{"formula": "zinc blende AlN doped with 4.17% Nd on the cation sites", "case": "fully relaxed Al₄₆Nd₂N₄₈ supercell, one special quasi-random structure", "xc": "DFT-r2SCAN", "remark": "not checked against measurements", "energy relative to the wurtzite phase [meV per formula unit]": 53.9}
{"formula": "cubic rocksalt (B1) GaN with magnesium and germanium substituting 8.33% and 8.33% of the cations, respectively", "case": "fully relaxed Ga₄₀Mg₄Ge₄N₄₈ supercell, one special quasi-random structure", "xc": "DFT-PBEsol", "remark": "the same calculation in r2SCAN+rVV10 missed its lab check", "energy relative to the wurtzite phase [meV per formula unit]": 720.7}